| compound | case | theory | remark | trap charge state in equilibrium with EF at Ev of 4H-SiC [e] | stable charge state at the CBM of 4H-SiC [e] |
|---|---|---|---|---|---|
| O_i near SiO2/4H-SiC on the polar (0001) and (0001̄) faces (model 3) | d = 4.6 Å into 4H-SiC, interface 1, 4H-SiC (0001) (Si face)/SiO2, q = 0: bonded to 1 C + 1 Si, q = -2: bonded to 3 Si | r²SCAN | one site in one model; shallow levels aren't counted | 0.00 | -2 |